- rutile SnO2: GGA-PBEsol cell parameter a 4.769 angstrom, lattice constant c 3.212 angstrom, density 6.851 g/cm^3, nearest-neighbor distance averaged over all atoms 2.066 angstrom, min. internuclear distance 2.066 angstrom [experiment: a = 4.761, c = 3.201 Å (tetragonal, polycrystal, minority phase in sintered SnTe pellet, powder XRD Rietveld), density = 6.9 g/cm³ (tetragonal)]